Compound & Space group & Method & ΔH$_{mix}$ relative to Sb$_{2}$S$_{3}$ (R$\bar{3}$m) and Sb$_{2}$Se$_{3}$ (R$\bar{3}$m) [meV atom⁻¹] \\
\hline
Sb$_{4}$SeS$_{5}$ & Cm & PBEsol+D3 & -3.463 \\